Computed values

## MoCl5 on aminated m-HfO2(001) with 3.8 nm⁻² of bridging NH2 and 3.8 nm⁻² of bridging OH, undissociated, 0.95 molecules/nm²
r2SCAN+rVV10 results
remark: partly dissociated, with a bond stretched by over 18%; the surface is metastable, as it has a lower form
shortest Cl(adsorbate)-Hf(surface) bond length: 2.65 angstrom
shortest Mo(adsorbate)-N(surface) bond length: 2.30 angstrom
shortest Mo(adsorbate)-O(surface) bond length: 1.94 angstrom
shortest H···Cl hydrogen-bond distance (surface O-H donor): 2.34 angstrom
largest Mo-Cl bond length change, adsorbed minus free molecule: 0.431 angstrom